Calculated properties

NaTlReCl6 (P-31c) was studied in r2SCAN+rVV10, where its electron DOS effective mass equals 6.3 m₀, its conduction-band effective DOS at 300 K equals 4e+20 per cm³, its splitting between the lowest CB and the next like-spin CB equals 0.00 eV, its effective mass of holes equals 3.8 m₀, its valence band DOS mass equals 4.4 m₀ and its effective density of states in the valence band at 300 K equals 2.3e+20 per cm³.

barite-type CaSO4 was studied in r²SCAN, where its electron DOS effective mass equals 0.75 m₀, its conduction-band effective DOS at 300 K equals 1.6e+19 per cm³, its gap to the next-higher conduction band equals 0.18 eV, its effective mass of holes equals 5.2 m₀, its valence band DOS mass equals 12 m₀ and its effective density of states in the valence band at 300 K equals 1e+21 per cm³.

Na2Ni2B12O21 (C2/c, no. 15) was studied in r2SCAN+U, where its electron DOS effective mass equals 25 m₀, its conduction-band effective DOS at 300 K equals 3.2e+21 per cm³, its splitting between the lowest CB and the next like-spin CB equals 0.00 eV, its effective mass of holes equals 27 m₀, its valence band DOS mass equals 10 m₀ and its effective density of states in the valence band at 300 K equals 8.1e+20 per cm³.

Li2TlAgCl6 (R3, no. 146) was studied in r²SCAN, where its electron DOS effective mass equals 0.67 m₀, its conduction-band effective DOS at 300 K equals 1.4e+19 per cm³, its gap to the next-higher conduction band equals 3.80 eV, its effective mass of holes equals 5.1 m₀, its valence band DOS mass equals 6.8 m₀ and its effective density of states in the valence band at 300 K equals 4.4e+20 per cm³.